PET-OMat-S+D3(BJ) (machine-learned potential) gives tetragonal CdTeMoO6 (space group P-42_1m, #113) ((001) in-plane biaxial strain of +2.4%, no out-of-plane cell relaxation) an E_strained − E_unstrained of 9.088 meV per atom and an avg. in-plane stress (+ = tension) of 4.029 GPa.

rigid-ion Morse (force field) gives cubic Zn4SnSiO8 (space group F-43m, #216) (+1.2% shear, axes [110] and [001]) an E_strained − E_unstrained of 0.387 meV per atom and a shearing stress (τ) of 0.982 GPa.

PBEsol predicts that hexagonal SiGe (space group P-6m2, #187) (uniaxial strain ε = -2% along [11-20]) has an E_strained − E_unstrained of 4.286 meV per atom and a tension-positive uniaxial stress of -3.182 GPa.

MEAM (force field) gives tetragonal FeCo2Ni (space group P4/mmm, #123) (under uniaxial strain of +2% in the [100] direction, other dimensions fixed) an E_strained − E_unstrained of 4.040 meV per atom and a tension-positive uniaxial stress of 5.665 GPa.

r2SCAN gives rhombohedral Na2Sb4O11 (space group R-3c, #167) (under biaxial strain of +1% in the (10-10) plane) an E_strained − E_unstrained of 1.644 meV per atom and an avg. in-plane stress (+ = tension) of 2.412 GPa.

PET-OMAD-S (machine-learned potential) gives hexagonal LiCo6P4 (space group P-6m2, #187) (under biaxial strain of -1% in the (11-20) plane) an E_strained − E_unstrained of 2.508 meV per atom and an avg. in-plane stress (+ = tension) of -3.820 GPa.

WC gives tetragonal Cs2HgF4 (space group I4/mmm, #139) (under biaxial strain of -3% in the (001) plane) an E_strained − E_unstrained of 6.212 meV per atom and an avg. in-plane stress (+ = tension) of -1.572 GPa.

MACE-MPA-0 (machine-learned potential) gives rhombohedral BaPbOS (space group R3m, #160) (uniaxial strain ε = +1% along [0001]) an E_strained − E_unstrained of 0.337 meV per atom and a tension-positive uniaxial stress of 0.431 GPa.

PBE predicts that tetragonal K2PtBr4 (space group P4/mmm, #123) (under biaxial strain of +1.6% in the (001) plane) has an E_strained − E_unstrained of 1.228 meV per atom and an avg. in-plane stress (+ = tension) of 0.364 GPa.

PBEsol predicts that In2AlSb3 (space group I-4m2) (+0.5% biaxial strain in the (001) plane) has an E_strained − E_unstrained of 0.324 meV per atom and an avg. in-plane stress (+ = tension) of 0.318 GPa.

PET-OMat-S (machine-learned potential) predicts that orthorhombic Ta2O5 (space group Pmm2, #25) (+1.5% shear, axes [001] and [100]) has an E_strained − E_unstrained of 0.619 meV per atom and a shearing stress (τ) of 1.050 GPa.

PET-MAD-S 1.6 (machine-learned potential) predicts that trigonal InAlN2 (space group P3m1, #156) (uniaxial strain ε = +1% along [0001]) has an E_strained − E_unstrained of 1.177 meV per atom and a tension-positive uniaxial stress of 2.908 GPa.